ordered ZnS$_{0.25}$Se$_{0.5}$Te$_{0.25}$ [R3m, No. 160], (11$\bar{2}$0) slab, film 6.0 angstroms in thickness
functional: r2SCAN+D3(BJ)
electron affinity: 3.48 eV